DFT results

When SiGe3O8 (space group Immm) is calculated with DFT (LDA), the CBM effective mass is 0.30 m0. We ran DFT-PBEsol on HfAs (space group Fm-3m) and found that its calculated band gap is 0.0 eV. When WMoN2 (space group P-3m1) is calculated with DFT-PBEsol, the length of lattice vector a is 2.827 Å, the c is 5.696 Å, the calculated density is 12.96 g cm⁻³ and the mean nearest-neighbor separation is 2.163 Å. We ran PET-OMAD-S (machine-learned potential) on WVB2 (space group Pmm2) (remark: doubtful: it relaxed to a cell whose proportions differ from the given one's by over 8%) and found that its volume per atom is 11 Å3/atom.